Calculated properties

When the random-alloy phase of Mg0.25Y0.75B2 (space group P6/mmm, No. 191) is calculated with r²SCAN, the mixing energy per atom (ΔE_mix) is 22.2 meV atom⁻¹, the interaction parameter of mixing Ω_mix is 0.355 eV per shared site, the crystallographic density D_x is 4.51 g/cm3 and the excess volume relative to Vegard's law is 1.2 %. When the (100) surface of orthorhombic CaTiO3 (space group Pnma) (ending in 2 O over Ca, from the bulk band edges) is calculated with r²SCAN, the conduction band minimum below the vacuum level is 4.01 eV. When interstitial H in B2AsP (space group P-4m2) is calculated with r²SCAN with HSE06 band edges, the emission bandwidth at 300 K for electron capture by a center of charge +1 is 0.41 eV. When an isolated In solute atom in ordered TiGe0.25Si1.75 (space group I212121, No. 24) is calculated with r²SCAN (remark: it replaces Ge; with a chemical potential of 0.0 eV for the replaced atom), the heat of solution ΔH_sol from the pure element is 1.37 eV. We ran r²SCAN on a dilute Al solute in Sc3GaN (space group Pm-3m) (remark: it replaces Ga; with a chemical potential of -2.04 eV for the replaced atom) and found that its heat of solution ΔH_sol from the pure element is -1.57 eV. We ran r²SCAN+rVV10 on the (170) surface of HfS3 (space group Cmcm) (ending in S over S, Hf, S, S, S, S, Hf, S and Hf) and found that its average surface stress (f_xx + f_yy)/2 (positive in tension) is 0.2 N/m. When Na on Ca's site in Ca3(PO4)2 (space group R-3m) (site 6c at 0 0 0.2) is calculated with r²SCAN with HSE06 band edges (remark: further charges may be stable), the transition level ε(-1/0) measured from the VBM is 1.34 eV and the transition level ε(-1/0) measured down from the CBM is 6.15 eV. We ran r²SCAN on the (110) facet of Cu7LaO12 (space group Im-3, No. 204) (2 O termination above Cu4O2, from the bulk band edges) and found that its ionization potential is 6.96 eV. We ran r²SCAN with HSE06 band edges on an oxygen-site vacancy in hexagonal strontium aluminate (space group P63, No. 173) (crystallographic site 6c, frac. coords. [0.09, 0.37, 0.51]) (remark: further charges may be stable) and found that its transition level ε(0/+2) measured from the VBM is 3.56 eV and its transition level ε(0/+2) measured down from the CBM is 2.27 eV. When a strontium dopant on a potassium site in NaKTe (space group Pnma, No. 62) is calculated with HSE (remark: further charges may be stable), the transition level ε(0/+1) measured from the VBM is 2.84 eV and the transition level ε(0/+1) measured down from the CBM is 0.06 eV. When the (100) facet of In3TlS5 (space group C2/m, No. 12) (TlS termination above In) is calculated with r²SCAN, the displacement of surface thallium atoms away from the middle of the slab is -0.55 Å and the displacement of surface sulfur atoms away from the middle of the slab is 0.42 Å. We ran HSE on an oxygen-site vacancy in barium tellurite (space group P21/m, No. 11) (Wyckoff position 2e at (0.85, 0.25, 0.89)) and found that its transition level ε(0/+2) measured from the VBM is 2.04 eV, its transition level ε(0/+2) measured down from the CBM is 1.85 eV, its transition level ε(-1/0) measured from the VBM is 3.64 eV and its transition level ε(-1/0) measured down from the CBM is 0.26 eV. We ran r²SCAN on a neutral carbon-site vacancy in GaTi3C2 MAX phase (under carbon-rich conditions) and found that its formation energy is 2.81 eV. When the (001) facet of V3UO10 (space group P-1, No. 2) (O termination above O) is calculated with r²SCAN+U, the surface energy σ is 0.28 J/m². We ran r²SCAN with HSE06 band edges on rutile TiO2 (space group P42/mnm) and found that its p-type doping limit above the VBM is 1.24 eV and its n-type pinning energy below the conduction band minimum is -0.35 eV. When a random alloy of Cu0.25Ag0.75AlSe2 (space group I-42d) is calculated with r²SCAN, the enthalpy of formation is -0.74 eV atom⁻¹. When Pd on Ta's site in Ta2PdS6 (space group C2/m) is calculated with r²SCAN+rVV10 with HSE06 band edges, the transition level ε(-1/0) measured from the VBM is 0.14 eV and the transition level ε(-1/0) measured down from the CBM is 0.16 eV. We ran r²SCAN on the (101) facet of Pb2K6O5 (space group P-1, No. 2) (KPbO termination above O, from the bulk band edges) and found that its ionization potential is 3.67 eV. When a hydrogen interstitial defect in HfCu2Te2Se (space group C2/m, No. 12) is calculated with r²SCAN with HSE06 band edges, the transition level ε(0/+1) measured from the VBM is 0.19 eV, the transition level ε(0/+1) measured down from the CBM is 0.70 eV, the transition level ε(-1/0) measured from the VBM is 0.38 eV and the transition level ε(-1/0) measured down from the CBM is 0.51 eV. When the (101) facet of α-Zn2BaAs2 (As termination above Zn, from the bulk band edges) is calculated with HSE, the conduction band minimum below the vacuum level is 3.52 eV. When the (110) facet of C4H7InO5 (space group Cmcm, No. 63) (H termination above 2 H, C, CH, HO2 and C, from the bulk band edges) is calculated with HSE, the conduction band minimum below the vacuum level is 0.90 eV. We ran r²SCAN+rVV10 with HSE06 band edges on an antimony-on-arsenic antisite defect in SnZnSbAs (space group Cc, No. 9) (in the growth limit that most favours this defect) and found that its defect formation energy at mid-gap is 0.12 eV. When a pair made of a boron dopant on a silicon site and a fluorine interstitial defect in quartz (silicon dioxide) (space group P3221, No. 154) is calculated with PBE0 (remark: B_Si–F_i(0) can rearrange into a lower defect; B_Si–F_i can rearrange into a lower defect), the transition level ε(-1/0) measured from the VBM is 4.27 eV. We ran r²SCAN+rVV10 with HSE06 band edges on a bromine dopant on a sulfur site in strontium trisulfide (space group Aea2, No. 41) (Wyckoff position 8b at (0.14, 0.17, 0.64)) (remark: further charges may be stable) and found that its number of unpaired spins in charge state 0 is 1 and its number of unpaired spins in charge state -1 is 0.00. When a gallium-on-indium antisite defect in chalcopyrite In0.5Ga0.5P (in the growth limit that most favours this defect) is calculated with r²SCAN with HSE06 band edges, the formation energy E_f of the defect with charge 0 for a Fermi level at the top of the valence band is 0.11 eV. We ran r²SCAN+rVV10 on a neutral Se vacancy in SnSeS (space group P63mc) (Se-rich) and found that its formation energy is 1.81 eV. We ran r²SCAN+U on V2TaO6 (space group Amm2, No. 38) and found that its convex hull distance ΔE_hull is 7 meV atom⁻¹, its crystallographic density D_x is 6.55 g/cm3 and its formation energy with SOC is -2.786 eV atom⁻¹. We ran r²SCAN on the (111) facet of Hg4Ag5P8Cl5 (space group C2/m, No. 12) (2 Ag termination above Cl and, on the other side, Hg2Cl termination above 2 Ag) and found that its surface energy γ̄ (mean of top and bottom surfaces) is 0.54 J/m² and its isotropic part of the mean tensile surface stress is 0.3 N/m. When I on Te's site in Na14Mg2Te9 (space group P-3) (site 1a at 0 0 0, in the growth that favours it most) is calculated with r²SCAN+rVV10 with HSE06 band edges, the formation energy E_f of the defect with charge +1 for a Fermi level at the top of the valence band is -1.56 eV and the formation energy E_f of the defect with charge 0 for a Fermi level at the top of the valence band is 1.39 eV. When a pair made of a titanium dopant on a silicon site and a carbon interstitial in 4H-silicon carbide is calculated with HSE, the transition level ε(0/+2) measured from the VBM is 1.01 eV, the transition level ε(0/+2) measured down from the CBM is 2.13 eV, the transition level ε(-1/0) measured from the VBM is 2.26 eV, the transition level ε(-1/0) measured down from the CBM is 0.88 eV, the transition level ε(-2/-1) measured from the VBM is 2.65 eV and the transition level ε(-2/-1) measured down from the CBM is 0.49 eV. We ran r²SCAN+rVV10 on the random-alloy phase of Ni0.75Pd0.25Te2 (space group P-3m1, No. 164) and found that its enthalpy of formation is -0.27 eV atom⁻¹. We ran r²SCAN on the (100) facet of antiperovskite manganese copper nitride (space group Pm-3m, No. 221) (MnCu termination above Mn2N and, on the other side, Mn2N termination above MnCu) and found that its surface energy γ̄ (mean of top and bottom surfaces) is 1.56 J/m² and its isotropic part of the mean tensile surface stress is 0.8 N/m.